We ran harmonic transition-state theory on RPBE//rev-vdW-DF2 on cyclo[CCHCH$_2$CH$_2$CHCHCHCH]* → cyclo[CCHCH$_2$CHCHCHCHCH]* + H* on Si-terminated IrSi(011) (b < a < c) and found that its log10 of the forward rate constant in s⁻¹ (200 °C) is 3.9, its log10 of the forward rate constant in s⁻¹ (300 °C) is 5.6, its log10 of the forward rate constant in s⁻¹ (400 °C) is 6.9 and its log10 of the backward rate constant in s⁻¹ (300 °C, per site at unit coverages) is 7.2.
We ran harmonic transition-state theory on optB88-vdW//rev-vdW-DF2 on the surface reaction MoF$_6$(ads) + B(ads) → MoF$_5$(ads) + BF(ads) on Mo(111) (remark: the same calculation in rev-vdW-DF2 missed its lab check on barriers; the path may rise further; only an estimate, as no saddle converged) and found that its log10 of the forward rate constant in s⁻¹ (200 °C, per site at unit coverages) is 6.4, its log10 of the forward rate constant in s⁻¹ (300 °C, per site at unit coverages) is 7.2, its log10 of the forward rate constant in s⁻¹ (400 °C, per site at unit coverages) is 7.7 and its log10 of the backward rate constant in s⁻¹ (300 °C, per site at unit coverages) is -8.7.
When the surface reaction CHCHCH(O)CHCCC(ads) + O(ads) → CCHCH(O)CHCCC(ads) + OH(ads) on Ru(10$\bar{1}$1) is calculated with harmonic transition-state theory on optB88-vdW//rev-vdW-DF2 (remark: the same calculation in rev-vdW-DF2 missed its lab check on barriers; a much lower path may exist), the log10 of the forward rate constant in s⁻¹ (200 °C, per site at unit coverages) is -2.3, the log10 of the forward rate constant in s⁻¹ (300 °C, per site at unit coverages) is 0.5, the log10 of the forward rate constant in s⁻¹ (400 °C, per site at unit coverages) is 2.4 and the log10 of the backward rate constant in s⁻¹ (300 °C, per site at unit coverages) is -0.8.
When COH(ads) → OH(ads) + C(ads) on Si-terminated CoSi$_2$(111) is calculated with harmonic transition-state theory on r²SCAN+rVV10//rev-vdW-DF2 (remark: the same calculation in rev-vdW-DF2 missed its lab check on barriers), the log10 of the forward rate constant in s⁻¹ (200 °C) is 1.7, the log10 of the forward rate constant in s⁻¹ (300 °C) is 3.7 and the log10 of the forward rate constant in s⁻¹ (400 °C) is 5.0.